Co$_{2}$Ru$_{2}$TiHfSc$_{2}$ [P4mm, no. 99]; PBEsol+DMFT; largest screened d-shell local moment in the paramagnetic phase: 0.267 Bohr magnetons; highest instantaneous on-site magnetic moment of the d electrons: 1.577 Bohr magnetons; mass enhancement m*/m: 1.423
HfTi$_{2}$CrC$_{2}$N$_{2}$ [Cm, no. 8], Cm ordered phase, 58% dissimilar pairs; PBEsol+DMFT; largest screened d-shell local moment in the paramagnetic phase: 2.282 Bohr magnetons; highest instantaneous on-site magnetic moment of the d electrons: 2.709 Bohr magnetons
Pd7Cd [Fm-3m]; PBEsol+DMFT; largest screened d-shell local moment in the paramagnetic phase: 0.092 Bohr magnetons; highest instantaneous on-site magnetic moment of the d electrons: 0.688 Bohr magnetons; mass enhancement m*/m: 1.186
NiMnSe$_{2}$O$_{8}$ [P$\bar{3}$m1, no. 164]; PBEsol+DMFT (remark: not the ground state); largest screened d-shell local moment in the paramagnetic phase: 4.894 Bohr magnetons; highest instantaneous on-site magnetic moment of the d electrons: 4.904 Bohr magnetons